formula; space group; system; theory; result
Cr3Co3Ir2; P-6m2; +1.6% biaxial strain in the (0001) plane; LDA; "average DOS within approximately ±0.2 eV of the Fermi level 1.050 states/eV per atom; strain energy per atom 11.13 meV/atom; ⟨σ_∥⟩ (tension positive) 9.571 GPa"
GaS; R3m; +3.6% uniaxial strain along [0001]; PBEsol+D3(BJ); "m_h* (harmonic average over directions) 0.410 m_0; strain energy per atom 3.489 meV/atom; tension-positive uniaxial stress 1.341 GPa"